DFT results

r2SCAN+rVV10 run on HfF4(-111), reaction Hf(acac)2* + 2 F* → Hf vacancy + HfF2(acac)2(g) at a top Hf atom (originally bonded to 6 F), 1.78 nm² cell (remark: not checked against measurements) finished: energy required for desorption of the etch product = 3.72 eV
RPBE//r2SCAN+rVV10 run on chlorinated m-HfO2(-111) with 9.2 Cl/nm², reaction Hf(NH2)* + 3 Cl* → Hf vacancy + HfCl3(NH2)(g) at a top Hf atom (originally bonded to 4 O and 3 Cl), 1.31 nm² cell (remark: not checked against measurements; a state may be metastable; includes the strain of a crowded layer; may include a rearrangement of the surface) finished: energy required for desorption of the etch product = 0.00 eV
RPBE//r2SCAN+rVV10 run on fluorinated (-111)-oriented slab of monoclinic ZrO2 with 18.0 × 10¹⁴ fluorine atoms per cm², reaction Zr(OiPr)2* + 2 F* → Zr vacancy + ZrF2(OiPr)2(g) at a top Zr atom (originally bonded to 6 F; already out on the surface, 6.4 Å from its lattice site), in a rebuilt form of the surface, 1.33 nm² cell (remark: not checked against measurements; includes a rearrangement of the surface; the last uptake includes an O atom's return to its site; the surface has many rebuilt forms, and lower ones may exist; the surface is metastable, as it has a lower form) finished: energy required for desorption of the etch product = -0.04 eV
HSE06-D3(BJ)//r2SCAN+rVV10 run on fluorinated α-Al2O3(0001) with 10.2 F/nm², reaction Al(SCH3)2* + F* → Al vacancy + AlF(SCH3)2(g) at a top Al atom (originally bonded to 3 F and 3 O), in a rebuilt form of the surface, 1.37 nm² cell (remark: not checked against measurements; the surface has many rebuilt forms, and lower ones may exist) finished: energy required for desorption of the etch product = 5.81 eV
RPBE//r2SCAN+rVV10 run on (111)-oriented β-PbF2 surface, reaction Pb(C2H5)* + F* → Pb vacancy + PbF(C2H5)(g) at a top Pb atom (originally bonded to 7 F), 1.35 nm² cell (remark: not checked against measurements; may include a rearrangement of the surface; the vacancy's form may be peculiar to r2SCAN+rVV10) finished: energy required for desorption of the etch product = 0.34 eV
r2SCAN+rVV10 run on clean (100) surface of CaO, reaction Ca(OCH3)2* + 2 H* (on O) → Ca vacancy holding 2 H + Ca(OCH3)2(g) at a top Ca atom (originally bonded to 5 O), 1.37 nm² cell (remark: not checked against measurements) finished: energy required for desorption of the etch product = 4.27 eV
rev-vdW-DF2//r2SCAN+rVV10 run on (01-12) GaF3 with one additional GaF3 unit, reaction GaI2* + F* → GaFI2(g) at the added Ga atom (originally bonded to 6 F), 2.01 nm² cell (remark: not checked against measurements) finished: energy required for desorption of the etch product = 1.97 eV
RPBE//r2SCAN+rVV10 run on α-AlF3(01-12) at its sixfold-coordinated site, reaction Al(tfac)* + 2 F* → Al vacancy + AlF2(tfac)(g) (tfac = trifluoroacetylacetonate) at a top Al atom (originally bonded to 6 F), 1.92 nm² cell (remark: not checked against measurements) finished: energy required for desorption of the etch product = 2.46 eV
ωB97M-V//r2SCAN+rVV10 run on fluorinated bixbyite In2O3(111), F areal density 3.4 × 10¹⁴ cm⁻², reaction In(OH)2* + F* → In vacancy + InF(OH)2(g) at a top In atom (originally bonded to 3 O and 3 F), 1.78 nm² cell (remark: not checked against measurements) finished: energy required for desorption of the etch product = 6.88 eV
r2SCAN+rVV10 run on α-PdCl2(110), reaction Pd(C2H5)2* → Pd vacancy + Pd(C2H5)2(g) at a top Pd atom (originally bonded to 4 Cl), 1.55 nm² cell (remark: not checked against measurements; a state may be metastable) finished: energy required for desorption of the etch product = 3.62 eV
r2SCAN+rVV10 run on fluorinated (110)-oriented rutile SnO2 with a surface fluorine concentration of 9.3 atoms nm⁻², reaction Sn(dmae)* + 3 F* → Sn vacancy + SnF3(dmae)(g) (dmae = 2-dimethylaminoethoxide) at a top Sn atom (originally bonded to 5 O and 1 F), 1.29 nm² cell (remark: not checked against measurements; a ligand is more a radical than an anion; a state may be metastable; its electronic state is in doubt; sensitive to the slab's thickness) finished: energy required for desorption of the etch product = 5.77 eV
RPBE//r2SCAN+rVV10 run on (10-14) CoCl2 with one additional CoCl2 unit, reaction CoI2* → CoI2(g) at the added Co atom (originally bonded to 4 Cl), 1.49 nm² cell (remark: not checked against measurements; its electronic state is in doubt) finished: energy required for desorption of the etch product = 0.31 eV